DFT results

r²SCAN predicts that an Y-on-Pd substitution in Pd2In3 (P-3m1) (8.33% Y-doped) has an a-axis length of 4.609 Å, a lattice parameter c of 5.645 Å, a mean distance between the dopant and its 11 nearest neighbours of 3.050 Å and a relative change in mean atomic volume of 4.088 %.
GGA-PBEsol predicts that a neutral missing Cu atom (site 3 of 4) in Au3Cu8 (C2/m) (Au-rich limit, 33-atom supercell) has an energy of formation of 0.9 eV.
r2SCAN+rVV10 predicts that a neutral missing Si atom (next to 2 Ge and 2 Si) in GeSi3 (Pmmn) (Si-rich limit, 32-atom supercell) has an energy of formation of 3.6 eV.
AM05 predicts that a TaW2Mo(110) slab (Fm-3m) (film thickness 4.5 Å) has a work function of 4.3 eV.